Computed values

Q: What does GGA-PBE give for a phosphorus dopant on a selenium site (site 1 of 2) in KNaLi2Se2 (P4mm) (doped with 25% phosphorus and biaxially strained by +1% in the (001) plane)?
A: The net μ_spin per cell is 1 Bohr magnetons and the maximum atom-resolved spin moment is 0.413 Bohr magnetons.

Task: estimate the GGA-PBEsol result for YGaO3 (R32).
Answer: average volume per atom 12.0 Å3/atom